At the r2SCAN + spin-orbit coupling level, CB electrons in BiRuTe (P21/c, #14) (remark: The undoped crystal's own electrons and holes change the coefficient by 10 μV/K or more up to 10¹⁹ per cm³ at 600 K and up to 10²⁰ at 900 K, and the second set's often at heavier doping and lower temperature too. Those values hang on the gap, and on giving electrons and holes the same relaxation time. r2SCAN usually makes a gap too narrow. HSE06 gives these bands a gap of 0.76 eV) shows an absolute Seebeck coefficient S(T = 600 K) at doping level N = 1e+18 cm⁻³ of -171 μV K⁻¹, an absolute Seebeck coefficient S(T = 600 K) at doping level N = 1e+19 cm⁻³ of -390 μV K⁻¹, an absolute Seebeck coefficient S(T = 600 K) at doping level N = 1e+20 cm⁻³ of -238 μV K⁻¹ and an absolute Seebeck coefficient S(T = 600 K) at doping level N = 1e+21 cm⁻³ of -106 μV K⁻¹. At the r2SCAN+rVV10 level, Sc3In3ZrSe8 (R-3m, #166) shows a mean phonon frequency ⟨ω⟩ for Sc atoms of 196 1/cm, a mean phonon frequency ⟨ω⟩ for In atoms of 54 1/cm, a mean phonon frequency ⟨ω⟩ for Zr atoms of 147 1/cm and a mean phonon frequency ⟨ω⟩ for Se atoms of 134 1/cm. According to HSE06 + spin-orbit coupling, CB electrons in Ba2CuScO4 (P4/mmm, #123) has a peak τ-scaled power factor σS²/τ at 300 K of 11 ×10¹⁰ W/(m K² s), a peak τ-scaled power factor σS²/τ at 600 K of 27 ×10¹⁰ W/(m K² s) and a peak τ-scaled power factor σS²/τ at 900 K of 42 ×10¹⁰ W/(m K² s). At the r2SCAN level, Na4Al3Ge3O12Br (P-43n) (remark: signs depend on the cell's orientation) shows a d14 of 7.3 pC/N. At the r2SCAN level, CaCd2P2 (P-3m1, #164) shows a constant-volume specific heat (Cv, 298 K) of 0.358 J/g·K. At the r2SCAN level, Mg2CdTe3 (Cc) (remark: signs depend on the cell's orientation) shows a nonlinear optical coefficient d33 of -25.6 pm/V, a nonlinear optical coefficient d12 of -17.4 pm/V, a nonlinear optical coefficient d11 of 17.1 pm/V, a nonlinear optical coefficient d32 of 12.3 pm/V, a nonlinear optical coefficient d31 of 12.0 pm/V and a nonlinear optical coefficient d13 of 0.14 pm/V. At the r2SCAN+rVV10 level, WMoTe3Se (P3m1) (at 300 K) shows a median mean free path of heat-carrying phonons of 120 nm, a median group velocity of heat-carrying phonons of 2.2 km/s and a median lifetime of heat-carrying phonons of 47 ps. At the HSE06 level, TbCuPb (P63mc, #186) shows a σ_a/τ (undoped, 300 K) of 120 ×10¹⁸ per Ω m s, a σ_a/τ (undoped, 600 K) of 120 ×10¹⁸ per Ω m s, a σ_a/τ (undoped, 900 K) of 120 ×10¹⁸ per Ω m s, a c-axis electrical conductivity per relaxation time σ/τ of the undoped material at 300 K of 45 ×10¹⁸ per Ω m s, a c-axis electrical conductivity per relaxation time σ/τ of the undoped material at 600 K of 46 ×10¹⁸ per Ω m s and a c-axis electrical conductivity per relaxation time σ/τ of the undoped material at 900 K of 47 ×10¹⁸ per Ω m s. According to r2SCAN+U, TlCrP2O7 (P21/c, #14) has a Tl RMS displacement per axis at 0 K of 0.043 angstrom, a Cr RMS displacement per axis at 0 K of 0.037 angstrom, a P RMS displacement per axis at 0 K of 0.039 angstrom and an O RMS displacement per axis at 0 K of 0.059 angstrom. At the r2SCAN+rVV10 level, trigonal Te (P3121) (at 600 K) shows a 50% quantile of the κ_L-weighted phonon frequency distribution of 28 1/cm and a 90% quantile of the κ_L-weighted phonon frequency distribution of 53 1/cm. According to r2SCAN+U, NiIrTeO6 (P-31c) has a ⟨ω_ph⟩ of 377 1/cm, a θ_D (from mean phonon frequency) of 723 K, a largest gap in the vibrational density of states (VDOS) of 28 1/cm, a ZPE of 70.1 meV per atom and a constant-volume specific heat (Cv, 298 K) of 0.352 J/g·K. According to r2SCAN, Zn4Be3Si3O12S (P-43n, #218) (temp. 600 K) has a median mean free path of heat-carrying phonons of 110 nm, a median group velocity of heat-carrying phonons of 3.5 km/s and a median lifetime of heat-carrying phonons of 22 ps. At the r2SCAN+U and HSE06 level, BaCaVF6 (P-31c) shows a frequency of the most intense IR-active phonon of 349 1/cm, an absolute infrared intensity of the most intense band of 835 km/mol, a total IR intensity of 2099 km/mol and a maximum polar-mode LO frequency ω_LO of 487 1/cm. At the r2SCAN level, Y2Cu2O2SeS (P4mm, #99) shows a Se c-axis RMS displacement at 298 K of 0.090 angstrom, an rms displacement of Se perpendicular to c at 298 K of 0.095 angstrom, a S c-axis RMS displacement at 298 K of 0.090 angstrom and an rms displacement of S perpendicular to c at 298 K of 0.100 angstrom. According to r2SCAN+U, Ca2SnVO6 (P21/c, #14) has an average second-order on-site IFC of Ca atoms of 128 N/m, an average second-order on-site IFC of Sn atoms of 429 N/m, an average second-order on-site IFC of V atoms of 343 N/m and an average second-order on-site IFC of O atoms of 190 N/m. At the r2SCAN level, ordered Sn0.75Ge0.25O2 (Immm, #71) shows an average linear CTE at 1000 K of 6.4 ppm/K and an average linear CTE at 1300 K of 6.5 ppm/K.